Simulation summary

## a-InGaZnO<sub>4</sub> (cooling rate 270 K/ps), O atom (of a hydroxyl; neighbours In at 2.15 Å (which has 6 O), In at 2.23 Å (5 O); H at 0.963 Å; 0.96 Å from the defect) at interstitial H (charge -1; as a hydroxyl; nearest metals In at 2.7 Å, In at 2.8 Å, Ga at 3.2 Å, In at 3.5 Å and Zn at 3.5 Å)
LAK on r2SCAN geometries results
remark: such values missed their lab check; a learned potential made the glass; it may ionize in a larger cell; metals trap two of the electrons, and in HSE06 such forms are almost never as stable as charge +1
¹⁷O quadrupolar coupling constant C_Q: -7.45 MHz
asymmetry η<sub>Q</sub> of the quadrupole coupling tensor: 0.58